Calculated properties

| Crystal | Case | Functional | Remark | Energy change on moving the solute from an interstitial site in bulk Cu to the most stable segregation site [eV] |
|---|---|---|---|---|
| N at the Cu(111)/Ti(0001) coincidence interface | Γ = 1/0.66 atoms/nm², 4:3 interface supercell, twisted by 30°, Ti lattice strained -0.6% and -0.6% | r2SCAN meta-GGA | not checked against measurements; an idealized interface, with no sites tried inside the Ti; a lower, rearranged form isn't counted | -3.96 |